Simulation summary

With r2SCAN-L, we obtain for SnGe5Si2 (P3m1) (remark: doubtful: it includes the strain energy of another functional's geometry) a formation energy of 0.1 eV/atom.

Calculations on BaYO2Cl (P4mm) with DFT (PBEsol) yield a formation energy of -3.1 eV/atom.